First-principles data

additional Ar atom in a-TiN, over-barrier hopping only, averaged over simulation cells / r²SCAN + harmonic transition-state theory (remark: not checked against measurements; the glass itself settled at a site, which makes this unsure; a most stable site has a host atom moved to another place, and a lower one may have been missed; mostly host atoms move at a saddle, so the prefactor is poor; leaves out a cell with no converged saddle; for H in metallic glasses such barriers are mostly above the measured ones; a learned potential made the glass; may be off by several orders of magnitude) / base-10 logarithm of the diffusivity in m²/s at 25 °C: -97.4 / base-10 logarithm of the diffusivity in m²/s at 100 °C: -79.3 / base-10 logarithm of the diffusivity in m²/s at 400 °C: -47.2
Si₂Ti (Cmcm), migration of the Cl interstitial, Cl displaces a lattice Si atom and takes its site en route, slowest direction [010] / RPBE + harmonic transition-state theory on rescaled r²SCAN geometries and vibrations (remark: not checked against measurements; one hop wasn't confirmed by a DFT saddle, so a barrier may be higher; most of the impurity would be trapped at vacancies, so a measured diffusivity would be lower; reaching this path from the most stable site may cost more) / log10 diffusivity (m²/s, T = 100 °C): -23.2 / log10 diffusivity (m²/s, T = 400 °C): -15.4 / log10 diffusivity (m²/s, T = 800 °C): -11.8 / diffusion Ea (local Arrhenius slope, 400 °C): 1.29 eV / log₁₀ of the diffusivity prefactor in m²/s at 400 °C: -5.7
Al₃Ni₂ (P3̄m1), migration of the Ar interstitial, slowest axis ∥ [001] / r²SCAN + harmonic transition-state theory (remark: not checked against measurements; one saddle of the network is mostly a move of host atoms, with an assumed prefactor; most of the impurity would be trapped at vacancies, so a measured diffusivity would be lower; reaching this path from the most stable site may cost more) / log10 diffusivity (m²/s, T = 100 °C): -49.2 / log10 diffusivity (m²/s, T = 400 °C): -29.7 / log10 diffusivity (m²/s, T = 800 °C): -20.6 / diffusion Ea (local Arrhenius slope, 400 °C): 3.24 eV / log₁₀ of the diffusivity prefactor in m²/s at 400 °C: -5.4
an extra F atom in amorphous W2N, mean over cells, no tunneling / PBEsol + harmonic transition-state theory on rescaled r²SCAN geometries and vibrations (remark: not checked against measurements; a cell of the glass isn't fully settled; the settled glass's own saddles weren't calculated, which makes the barrier unsure; a most stable site has a host atom moved to another place, and a lower one may have been missed; leaves out a cell with no converged saddle; for H in metallic glasses such barriers are mostly above the measured ones; a learned potential made the glass; may be off by several orders of magnitude) / base-10 logarithm of the diffusivity in m²/s at 25 °C: -57.6 / base-10 logarithm of the diffusivity in m²/s at 100 °C: -47.4 / base-10 logarithm of the diffusivity in m²/s at 400 °C: -29.4
additional C atom in a-Ta₅₀C₂₅N₂₅, over-barrier hopping only, averaged over simulation cells / RPBE + harmonic transition-state theory on rescaled r²SCAN geometries and vibrations (remark: not checked against measurements; a most stable site has a host atom moved to another place, and a lower one may have been missed; one hop may have a higher saddle; exchange with the host's own atoms wasn't searched, and may be easier; for H in metallic glasses such barriers are mostly above the measured ones; a learned potential made the glass; may be off by several orders of magnitude) / base-10 logarithm of the diffusivity in m²/s at 25 °C: -57.2 / base-10 logarithm of the diffusivity in m²/s at 100 °C: -47.0 / base-10 logarithm of the diffusivity in m²/s at 400 °C: -29.0
B₂Ta (P6/mmm), migration of the O interstitial, slowest axis ∥ [001] / PBEsol + harmonic transition-state theory on rescaled r²SCAN geometries and vibrations (remark: not checked against measurements; the real crystal is probably full of vacancies, unlike this ideal one; a lower path may have been missed; most of the impurity would be trapped at vacancies, so a measured diffusivity would be lower) / log10 diffusivity (m²/s, T = 100 °C): -20.5 / log10 diffusivity (m²/s, T = 400 °C): -14.1 / log10 diffusivity (m²/s, T = 800 °C): -11.1 / diffusion Ea (local Arrhenius slope, 400 °C): 1.06 eV / log₁₀ of the diffusivity prefactor in m²/s at 400 °C: -6.2
AlOs (Pm3̄m), migration of the Ar interstitial / r²SCAN + harmonic transition-state theory (remark: not checked against measurements; the small cell strains the interstitial, raising its energy; the small cell strains the saddle, raising its energy; most of the impurity would be trapped at vacancies, so a measured diffusivity would be lower) / log10 diffusivity (m²/s, T = 100 °C): -13.6 / log10 diffusivity (m²/s, T = 400 °C): -10.7 / log10 diffusivity (m²/s, T = 800 °C): -9.4 / diffusion Ea (local Arrhenius slope, 400 °C): 0.48 eV / log₁₀ of the diffusivity prefactor in m²/s at 400 °C: -7.1
Ni3Al (Pm-3m), S migration by the interstitial mechanism / r²SCAN + harmonic transition-state theory (remark: not checked against measurements; run without spin, though r2SCAN would give the crystal moments; most of the impurity would be trapped at vacancies, so a measured diffusivity would be lower) / log10 diffusivity (m²/s, T = 100 °C): -28.8 / log10 diffusivity (m²/s, T = 400 °C): -18.2 / log10 diffusivity (m²/s, T = 800 °C): -13.3 / diffusion Ea (local Arrhenius slope, 400 °C): 1.76 eV / log₁₀ of the diffusivity prefactor in m²/s at 400 °C: -5.1
TiAl (P4/mmm), Cl migration by the interstitial mechanism, in the fastest direction, along [001] / RPBE + harmonic transition-state theory on rescaled r²SCAN geometries and vibrations (remark: not checked against measurements; run without spin, though r2SCAN would give the crystal moments; most of the impurity would be trapped at vacancies, so a measured diffusivity would be lower) / log10 diffusivity (m²/s, T = 100 °C): -26.6 / log10 diffusivity (m²/s, T = 400 °C): -17.2 / log10 diffusivity (m²/s, T = 800 °C): -12.9 / diffusion Ea (local Arrhenius slope, 400 °C): 1.55 eV / log₁₀ of the diffusivity prefactor in m²/s at 400 °C: -5.6
MoSi₂ (I4/mmm), migration of the B interstitial, parallel to [001], where diffusion is fastest / PBEsol + harmonic transition-state theory on rescaled r²SCAN geometries and vibrations (remark: not checked against measurements; most of the impurity would be trapped at vacancies, so a measured diffusivity would be lower) / log10 diffusivity (m²/s, T = 100 °C): -35.5 / log10 diffusivity (m²/s, T = 400 °C): -22.3 / log10 diffusivity (m²/s, T = 800 °C): -16.2 / diffusion Ea (local Arrhenius slope, 400 °C): 2.18 eV / log₁₀ of the diffusivity prefactor in m²/s at 400 °C: -6.0
NbSi₂ (P6₂22), migration of the O interstitial, slowest axis ∥ [001] / RPBE + harmonic transition-state theory on rescaled r²SCAN geometries and vibrations (remark: not checked against measurements; reaching this path from the most stable site may cost more) / log10 diffusivity (m²/s, T = 100 °C): -16.2 / log10 diffusivity (m²/s, T = 400 °C): -11.9 / log10 diffusivity (m²/s, T = 800 °C): -9.9 / diffusion Ea (local Arrhenius slope, 400 °C): 0.72 eV / log₁₀ of the diffusivity prefactor in m²/s at 400 °C: -6.5
Al₂Au (Fm3̄m), migration of the He interstitial, pathway passes through substitutional He on the Al site, with the Al atom kicked out / RPBE + harmonic transition-state theory on rescaled r²SCAN geometries and vibrations (remark: not checked against measurements) / log10 diffusivity (m²/s, T = 100 °C): -34.6 / log10 diffusivity (m²/s, T = 400 °C): -21.5 / log10 diffusivity (m²/s, T = 800 °C): -15.4 / diffusion Ea (local Arrhenius slope, 400 °C): 2.18 eV / log₁₀ of the diffusivity prefactor in m²/s at 400 °C: -5.2
Ti (P6₃/mmc), migration of the P interstitial, in the (001) plane, along the fastest axis / r²SCAN+rVV10 + harmonic transition-state theory on rescaled r²SCAN geometries and vibrations (remark: not checked against measurements; most of the impurity would be trapped at vacancies, so a measured diffusivity would be lower; reaching this path from the most stable site may cost more) / log10 diffusivity (m²/s, T = 100 °C): -15.6 / log10 diffusivity (m²/s, T = 400 °C): -11.1 / log10 diffusivity (m²/s, T = 800 °C): -9.0 / diffusion Ea (local Arrhenius slope, 400 °C): 0.75 eV / log₁₀ of the diffusivity prefactor in m²/s at 400 °C: -5.5
Si₂Ta (P6₂22), migration of the B interstitial, in the (001) plane, along the fastest axis / PBEsol + harmonic transition-state theory on rescaled r²SCAN geometries and vibrations (remark: not checked against measurements; most of the impurity would be trapped at vacancies, so a measured diffusivity would be lower) / log10 diffusivity (m²/s, T = 100 °C): -32.6 / log10 diffusivity (m²/s, T = 400 °C): -20.6 / log10 diffusivity (m²/s, T = 800 °C): -15.0 / diffusion Ea (local Arrhenius slope, 400 °C): 1.99 eV / log₁₀ of the diffusivity prefactor in m²/s at 400 °C: -5.7
additional C atom in a-Ir₄₅Ta₅₅, over-barrier hopping only, averaged over simulation cells / PBEsol + harmonic transition-state theory on rescaled r²SCAN geometries and vibrations (remark: not checked against measurements; for H in metallic glasses such barriers are mostly above the measured ones; a learned potential made the glass; may be off by several orders of magnitude) / base-10 logarithm of the diffusivity in m²/s at 25 °C: -52.1 / base-10 logarithm of the diffusivity in m²/s at 100 °C: -43.0 / base-10 logarithm of the diffusivity in m²/s at 400 °C: -26.7
Re (P63/mmc), F migration by the interstitial mechanism, in the fastest direction, along [001] / RPBE + harmonic transition-state theory on rescaled r²SCAN geometries and vibrations (remark: not checked against measurements; most of the impurity would be trapped at vacancies, so a measured diffusivity would be lower; reaching this path from the most stable site may cost more) / log10 diffusivity (m²/s, T = 100 °C): -17.4 / log10 diffusivity (m²/s, T = 400 °C): -12.6 / log10 diffusivity (m²/s, T = 800 °C): -10.4 / diffusion Ea (local Arrhenius slope, 400 °C): 0.79 eV / log₁₀ of the diffusivity prefactor in m²/s at 400 °C: -6.7